Calculations on Zn5Cu4 (space group I4/mmm) (at 16 GPa) with HSEsol yield a N(E) within ~0.2 eV of EF of 0.164 states/eV per atom.

Calculations on Nb2Pt (space group P4/nmm) with MS-PBEl yield a N(E) within ~0.2 eV of EF of 0.792 states/eV per atom.

Calculations on B2 RhAl (-1% uniaxial strain along [110]) with r2SCAN+D3(BJ) yield a N(E) within ~0.2 eV of EF of 0.253 states/eV per atom, a mean Fermi velocity ⟨vF⟩ of 6.000 10⁵ m/s, a strain-induced change in total energy of 1.282 meV/atom and a uniaxial stress (tension positive) of -3.170 GPa.

With HSE12s+SOC, we obtain for InCu3O2 (space group R-3m) (at 15 GPa) a N(E) within ~0.2 eV of EF of 0.094 states/eV per atom.